{"formula": "intermediate for Si-Ge bond breaking in SiH(OH)2-GeH3, a molecular cluster model of SiGe, under acid hydrolysis by H3O⁺ in water", "case": "3 further explicit waters, etchant at 1 mol/L, direct path with no adduct; at this point: with the bond broken and a new group on the center", "xc": "B3LYP-D4/C-PCM", "Si–Ge(leaving group) distance [angstrom]": 4.197}